Hf2TiO6 (Pbcn) was studied in r²SCAN+rVV10, where its calculated density equals 8.18 g/cm^3, its decomposition energy (negative if stable) equals 24 meV atom⁻¹ and its crystal binding energy relative to isolated atoms equals 7.61 eV per atom.
Within r²SCAN, a neutral silicon vacancy (V_Si) in Gd4Si3S12 (P21/c) is found to have a change in net spin moment caused by a single vacancy of 0.00 Bohr magnetons.
NaMg4(AsO4)3 (I-42d) was studied in r²SCAN+rVV10, where its calculated density equals 4.05 g/cm^3, its decomposition energy (negative if stable) equals -28 meV atom⁻¹ and its crystal binding energy relative to isolated atoms equals 4.86 eV per atom.
Within r²SCAN, Mo5Ge3 (I4/mcm) is found to have a formation energy per atom of -0.1 eV per atom.
cubic Laves phase YIr2 was studied in RPBE (remark: −0.66 eV and −0.60 eV on other faces), where its N adsorption energy (RPBE) equals -0.99 eV.
a (001)-oriented Ba4Pd3 surface (C2/m) was studied in the study of adsorption in HSE06 (starting from r²SCAN's structures), where its hybrid-DFT (HSE06) adsorption energy for *H equals -0.70 eV.
Within r²SCAN, the (111) surface of Bi12AlO20 (I23) is found to have a γ_surf of 0.5 J/m².
Sc3HgO (Pm-3m) was studied in r²SCAN+rVV10, where its elongation of the equilibrium crystal habit equals 1, its equilibrium morphology flatness equals 1, its area fraction of the dominant facet family in the Wulff shape equals 40 %, its weighted surface energy of the Wulff shape equals 1.709 J/m², its ΔEf (5 nm particle) equals -1.447 eV per atom and its Wadell sphericity of the Wulff polyhedron equals 0.96.
Within r²SCAN+U, TaMoO4 (Cmmm) is found to have a magnetization M of 0.0 μB per atom.
a (111)-oriented Sr2La2MgTi3O12 surface (P1) was studied in r²SCAN, where its γ_surf equals 1.3 J/m².
Ba3MgTa2O9 (P-3m1) (ion: O, by: vacancy, directions: 3) was studied in a learned potential (on structures that it relaxed and DFT didn't), where its activation energy for oxygen migration in all three dimensions by the vacancy mechanism, from a machine-learned interatomic potential equals 1.93 eV.
Pr3ErO6 (R-3) was studied in HSE (remark: 4f levels left out), where its computed electronic band gap equals 5.4 eV.
SrCdAl3 (I-4m2) was studied in r²SCAN, where its cell volume per atom equals 23 Å^3/atom.
Within r²SCAN, Sr7Al12ReO24Se2 (Cm) is found to have a formation energy per atom of -3.0 eV per atom.
LiAgGa2S4 (I-4) was studied in r²SCAN+rVV10, where its cell volume per atom equals 20 Å^3/atom.
a (100)-oriented BaLa2Te4 surface (Pnma) was studied in r²SCAN, where its γ_surf equals 0.5 J/m².
aluminum fluoride (AlF3) (C2/m) was studied in DD-RSH-CAM, where its computed energy by which the lowest direct gap exceeds the band gap with the DD-RSH-CAM functional equals 0.03 eV.
Sr3Sn5 (Cmcm) was studied in r²SCAN, where its shear elastic modulus equals 21 GPa and its Young's modulus of elasticity equals 52 GPa.
Within r²SCAN, for its lowest face, Ca2Co3O8 (R-3m) is found to have a surface energy of 1.09 J/m².
Within r²SCAN, Sc3AsTe2 (R-3m) is found to have a magnetization M of 0.0 μB per atom.
a (11-26)-oriented Ta2V3Os surface (R-3m) was studied in r²SCAN, where its work function equals 4.0 eV.
Within r²SCAN, a (11-20)-oriented Sc6NiTe2 surface (P-62m) is found to have a γ_surf of 1.0 J/m².
Within r²SCAN, Ca2GaPbN (P21/m) is found to have a formation energy per atom of -0.5 eV per atom.
Within r²SCAN, a (111)-oriented antiperovskite Ce3AlN surface is found to have a γ_surf of 1.2 J/m².